* Si(110), with one H on each top Si atom, etch step (*Si)(*SiH)SiF2 + HCl(g) → (*SiH)SiClF2 + *SiH (HCl breaking the Si-Si back bond; once the site has reacted with 1 HF), 1.25 nm² cell: r²SCAN+rVV10 (remark: this method missed its lab check on barriers) activation energy E_a with respect to the adsorbed reactant state 1.86 eV, ΔE_TS vs. isolated reactants 1.62 eV, activation energy of the reverse reaction 3.10 eV